Computed values

| Crystal | Symmetry | Case | Method | Result | measured |
|---|---|---|---|---|---|
| Cd2ZnCl6 | - | two-dimensional crystal, ε_biax = +2.4% in plane | LDA | lowest Γ-point phonon frequency excluding acoustic modes (imaginary reported as negative) 44.62 cm^-1 | - |
| monoclinic GeSi5 | P2/m | at 3 GPa | r2SCAN | lowest Γ-point phonon frequency excluding acoustic modes (imaginary reported as negative) 81.13 cm^-1 | - |
| trigonal Al2InGa3As6 | P31m | - | GFN1-xTB (tight binding) | lowest Γ-point phonon frequency excluding acoustic modes (imaginary reported as negative) 33.76 cm^-1 | - |
| tetragonal NbWCSi | P4/mmm | - | MACE-MPA-0 (machine-learned potential) | lowest Γ-point phonon frequency excluding acoustic modes (imaginary reported as negative) -249.6 cm^-1 | - |
| rhombohedral Li4Ag2ZnGa | R3m | - | MACE-MPA-0 (machine-learned potential) | lowest Γ-point phonon frequency excluding acoustic modes (imaginary reported as negative) 62.52 cm^-1 | - |
| Li2O | Pn-3m | - | r2SCAN | lowest Γ-point phonon frequency excluding acoustic modes (imaginary reported as negative) -94.10 cm^-1 | - |
| cubic Si3N4 | Fd-3m | in the Ge3N4 lattice | PBE | lowest Γ-point phonon frequency excluding acoustic modes (imaginary reported as negative) 221.2 cm^-1; average high-frequency dielectric constant 6.276; n∞ (orientational average) 2.505; birefringence (ne − no) 0.000 | unstrained Si3N4 (amorphous): electronic permittivity = 4.2, refractive index = 2.05 (298 K) |
| tetragonal Sc2ZnSi | P4/mmm | - | SevenNet-l3i5 (machine-learned potential) | lowest Γ-point phonon frequency excluding acoustic modes (imaginary reported as negative) 103.2 cm^-1 | - |
| trigonal AlBN2 | P3m1 | biaxially strained by -1.6% in the (0001) plane | PBEsol | lowest Γ-point phonon frequency excluding acoustic modes (imaginary reported as negative) 299.7 cm^-1; average high-frequency dielectric constant 4.950 | - |
| NbS2 | - | two-dimensional crystal | PBEsol | lowest Γ-point phonon frequency excluding acoustic modes (imaginary reported as negative) 216.0 cm^-1 | - |
| WMoSe4 | - | sheet, +4% biaxial strain in its plane | MACE-MPA-0 (machine-learned potential) | lowest Γ-point phonon frequency excluding acoustic modes (imaginary reported as negative) 86.01 cm^-1 | - |
| ZnSnGe2O7 | C2 | - | vdW-DF-C09 | lowest Γ-point phonon frequency excluding acoustic modes (imaginary reported as negative) -57.92 cm^-1 | - |
| Rb2Cs2PI | R-3m | - | PET-MAD-S 1.6 (machine-learned potential) | lowest Γ-point phonon frequency excluding acoustic modes (imaginary reported as negative) 28.37 cm^-1 | - |
| tetragonal Ag2LaNdO4 | I-4m2 | - | MACE-MPA-0 (machine-learned potential) | lowest Γ-point phonon frequency excluding acoustic modes (imaginary reported as negative) -29.51 cm^-1 | - |
| orthorhombic IrNi3Si8 | Cmmm | - | MACE-MPA-0 (machine-learned potential) | lowest Γ-point phonon frequency excluding acoustic modes (imaginary reported as negative) 56.29 cm^-1 | - |
| In2NP | P3m1 | - | PET-OMat-S (machine-learned potential) | lowest Γ-point phonon frequency excluding acoustic modes (imaginary reported as negative) 56.02 cm^-1 | - |
| SiGe | I-4m2 | +3% uniaxial strain along [110], other dimensions held | MACE-MPA-0 (machine-learned potential) | lowest Γ-point phonon frequency excluding acoustic modes (imaginary reported as negative) 92.83 cm^-1 | - |
| tetragonal YRu2Si2 | I4/mmm | - | r2SCAN | lowest Γ-point phonon frequency excluding acoustic modes (imaginary reported as negative) 139.7 cm^-1 | - |
| rhombohedral ordered Ga0.5In0.5P0.5Sb0.5 | R3m | ε_[0001] = +0.8%, uniaxial | PET-MAD-S 1.6 (machine-learned potential) | lowest Γ-point phonon frequency excluding acoustic modes (imaginary reported as negative) 52.72 cm^-1 | - |
| monoclinic ordered Mg0.125Hg0.375Zn0.5S | Pm | - | SevenNet-0 (machine-learned potential) | lowest Γ-point phonon frequency excluding acoustic modes (imaginary reported as negative) 27.00 cm^-1 | - |
| Mn2PtNiSb2 | P-62m | - | PET-OMat-S (machine-learned potential) | lowest Γ-point phonon frequency excluding acoustic modes (imaginary reported as negative) -38.22 cm^-1 | - |
| tetragonal ordered Cd0.5Zn0.5Te | P-4m2 | - | PBE | lowest Γ-point phonon frequency excluding acoustic modes (imaginary reported as negative) 45.91 cm^-1 | - |
| trigonal ordered In0.25Ga0.75Se | P3m1 | ε_[11-20] = +1.2%, uniaxial | PBE+D3(BJ) | lowest Γ-point phonon frequency excluding acoustic modes (imaginary reported as negative) 19.98 cm^-1 | - |
| cubic Ba2AlTaO6 | Fm-3m | - | PBE | lowest Γ-point phonon frequency excluding acoustic modes (imaginary reported as negative) 130.5 cm^-1 | - |